Computed values

Crystal  System  Theory  Remark  Result  observed
InSiTe₃(0001)/hexagonal MoTe₂(0001)  -  r2SCAN+rVV10  -  interface separation energy 0.27 J/m^2; minimum interfacial distance 3.83 Å; interface dipole 0.02 eV  -
GaSb(110) contacted by ScCo  -  r2SCAN with HSE06 band edges  this method failed its lab check  Ec − EF at the interface 0.15 eV; EF − Ev at the interface 0.39 eV  -
V₃B₂(100)/Cr₂AlC(10-10)  -  r2SCAN+rVV10  -  interface separation energy 3.65 J/m^2; minimum interfacial distance 2.05 Å; contact potential across the interface -0.29 eV  -
interfacial antimony impurity on silicon lattice sites, PtSi(110) on Si(111)  sheet concentration of 1.3×10¹⁴ atoms/cm²  HSE  an idealized interface; the same calculation in r2SCAN failed its lab check  segregation energy relative to bulk silicon -1.18 eV; E_seg (relative to bulk PtSi) -1.53 eV; partition energy ΔE_part (PtSi − Si) 0.34 eV; electron barrier change due to interface doping, ΦBn(doped) − ΦBn(clean) -0.10 eV  -
Pm-3m Sc3InN(100) on P-3m1 BaMg2As2(10-11)  -  r2SCAN+rVV10  this method failed a lab check: work of separation  interface separation energy 1.10 J/m^2  -
AgCd–Al₂O₃ interface  -  r²SCAN  a learned potential made the glass  work function of the metal surface exposed by separating the interface 3.991 eV; work of adhesion Wad for rigid separation 0.658 J/m^2  -
In₀.₈₁₂₅Ga₀.₁₈₇₅As₀.₁₈₇₅P₀.₈₁₂₅/InAs₀.₃₁₂₅P₀.₆₈₇₅ heterojunction, (001) orientation, at the in-plane lattice constant of InP  -  HSE06 + SOC  -  conduction band offset ΔEc (positive if lower in In₀.₈₁₂₅Ga₀.₁₈₇₅As₀.₁₈₇₅P₀.₈₁₂₅) -0.089 eV; valence band offset ΔEv (positive if lower in InAs₀.₃₁₂₅P₀.₆₈₇₅) -0.085 eV; calculated band gap of In₀.₈₁₂₅Ga₀.₁₈₇₅As₀.₁₈₇₅P₀.₈₁₂₅ 1.194 eV; calculated band gap of InAs₀.₃₁₂₅P₀.₆₈₇₅ 1.020 eV  -
Ra(110)/HfS₃(001)  -  r2SCAN+rVV10  this method failed a lab check: work of separation  interface separation energy 1.86 J/m^2  -
ZrSiO₄(100)/BaTiSi₃O₉(0001) heterojunction  -  r2SCAN+rVV10 with HSE06 band edges  -  valence band offset ΔEv (positive if lower in BaTiSi₃O₉) -1.06 eV; conduction band offset ΔEc (positive if lower in BaTiSi₃O₉) 0.36 eV  -
MoSi₂(110)/Fe₃Al₂Si₃(001)  -  r2SCAN+rVV10  this method failed a lab check: work of separation  interface separation energy 3.91 J/m^2  -
Ni(111) on GeO2(0001) (quartz structure)  -  r2SCAN+rVV10 with HSE06 band edges  -  Ec − EF at the interface 0.60 eV  -
WSTe/PdS₂ heterobilayer  -  r2SCAN+rVV10 with HSE06 band edges  -  conduction band offset ΔEc (positive if lower in PdS₂) 0.970 eV  -
CoPt(001)/InN(11-20)  -  r2SCAN+rVV10  this method failed a lab check: work of separation  interface separation energy 2.65 J/m^2  -
Bi(0001) on KTaO3(110) (cubic perovskite structure)  -  r2SCAN+rVV10  this method failed a lab check: a work of adhesion's change between two substrates  work of interfacial separation per unit area 0.31 J/m^2; work of adhesion (lesser of the work of separation and twice the metal surface energy) 0.31 J/m^2; contact angle θ 91 °  -
Sr₀.₅Pb₀.₅ZrO₃/BaSnO₃ heterojunction, (001) orientation, at the in-plane lattice constant of BaSnO₃  -  a dielectric-dependent hybrid + SOC  -  valence band offset ΔEv (positive if lower in BaSnO₃) 1.238 eV; calculated band gap of Sr₀.₅Pb₀.₅ZrO₃ 4.332 eV; calculated band gap of BaSnO₃ 3.031 eV  -
Rh(111) deposited on rock salt-type KBr(110)  -  r2SCAN+rVV10 with HSE06 band edges  -  Ec − EF at the interface 2.37 eV  -
monoclinic MoO₂(010)/Ba₃V₂O₈(0001)  -  r2SCAN+rVV10  this method failed a lab check: work of separation  interface separation energy 0.37 J/m^2  -
I4/mmm Pt2Si(101) on Pnma PtGe(011)  -  r2SCAN+rVV10  -  interface separation energy 1.95 J/m^2; minimum interfacial distance 2.50 Å; contact potential across the interface 0.07 eV  -
Pt₃Sn(111) deposited on β-NaFeO2-type MgSiN₂(100)  -  r2SCAN+rVV10 with HSE06 band edges  -  Ec − EF at the interface 3.79 eV  -
In(101) deposited on wolframite-type InTaO₄(010)  -  r2SCAN+rVV10 with HSE06 band edges  -  Ec − EF at the interface 1.74 eV  -
HfTe₃(001)/RbErO₂(0001)  -  r2SCAN+rVV10  -  minimum interfacial distance 3.73 Å; interface dipole 3.52 eV  -
Pt(111) on AlF3(10−10) (rhombohedral trifluoride structure)  -  r2SCAN+rVV10  -  vertical distance across the interface 2.73 Å  -
CuInSe₂(103)/CuInS₂(103) heterojunction, coincidence cell 3  -  HSE  not checked against measurements  valence band offset ΔEv (positive if lower in CuInS₂) 0.20 eV; conduction band offset ΔEc (positive if lower in CuInS₂) -0.26 eV  the interface of CuInS2 with CuInSe2 (chalcopyrite): valence band offset 0.87 eV (in size, XPS)
Bi(0001) on SiO2(110) (rutile structure)  -  r2SCAN+rVV10  this method failed a lab check: a work of adhesion's change between two substrates  work of interfacial separation per unit area 0.34 J/m^2; work of adhesion (lesser of the work of separation and twice the metal surface energy) 0.34 J/m^2; contact angle θ 84 °  -